1. the gas-phase dissociation TiCp2Me → TiCpMe + Cp: PBE0-D3(BJ)//ωB97X-D3(BJ) (remark: not checked against measurements) bond dissociation energy at 0 K 3.88 eV
2. cleavage of the TaCl5–C2H4 bond in gas-phase TaCl5(C2H4): B2GP-PLYP-D3(BJ)//ωB97X-D3(BJ) (remark: not checked against measurements) bond dissociation energy at 0 K 0.36 eV